Calculated properties

DD-RSH-CAM run on 2H-moly disulfide, point defect Si_Mo finished: highest stable charge = 0.00 e, lowest stable charge = -2 e
DFT-HSE06 run on cubic SrTiO3 (space group Pm-3m), La on Ti's site (remark: not checked against measurements) finished: highest stable charge = 1 e, lowest stable charge = -1 e
DD-RSH-CAM run on Al7N8Sc (space group Cm, #8), point defect P_Sc, an ordered alloy (remark: a further charge may be stable) finished: highest stable charge = 2 e, lowest stable charge = 0.00 e
DD-RSH-CAM run on rhombohedral barium metatitanate (space group R3m, #160), point defect Cu_i (remark: a further charge may be stable; a lower state may be missing; this method missed its lab check) finished: highest stable charge = 3 e, lowest stable charge = 0.00 e
DFT-HSE06 run on trigonal tellurium (space group P3_121, #152), point defect Si_i (remark: a lower state may be missing; a charge may not be stable; a further charge may be stable; this method missed its lab check) finished: highest stable charge = 2 e, lowest stable charge = -2 e
r2SCAN with HSE06 band edges run on cubic boron monoarsenide, point defect Ni_B (remark: this method missed its lab check) finished: highest stable charge = 1 e
DD-RSH-CAM run on monoclinic hafnium(IV) oxide, point defect Br_O, on the 4e site with 3 Hf + 1 O neighbours at a mean 2.19 Å (remark: a lower state may be missing; a further charge may be stable; this method missed its lab check) finished: highest stable charge = 1 e, lowest stable charge = -1 e
r2SCAN with HSE06 band edges run on ferroelectric lithium metaniobate (space group R3c, #161), point defect La_Nb (remark: a further charge may be stable) finished: highest stable charge = 4 e, lowest stable charge = -2 e